Calculations on cubic perovskite Br3GeRb with SevenNet-0 (machine-learned potential) yield a formation enthalpy of -1.19 eV atom⁻¹.

With DFT-PBE, we obtain for ordered Zr0.5Ti0.5N (P4/mmm) a formation enthalpy of -1.68 eV atom⁻¹.